Simulation summary

When Ir substituting for Al in sapphire (aluminum(III) oxide) (μ_tot(q = -1) = 1 μB, μ_tot(q = -2) = 2 μB) is calculated with HISS (remark: one charge is never the lowest (negative U); the spin is unsure; this method missed its lab check), the (2-/-) double acceptor level above the valence band is 7.82 eV and the (2-/-) double acceptor level below the conduction band is 1.63 eV.
When a vacancy of Sn in free-standing monolayer 1T-SnSe2 is calculated with rev-vdW-DF2 (remark: the same atoms are lower as another defect; such values missed their lab check), the acceptor ionization energy (-/0) is 1.22 eV, the (-/0) acceptor level below the conduction band is -0.51 eV and the ε(0/-1) − E_vac is -4.96 eV.